| Formula | Symmetry | Method | Computed band gap [eV] |
|---|---|---|---|
| tetragonal AgZn$_{2}$GaS$_{4}$ | #82 | HSE06 | 2.5 |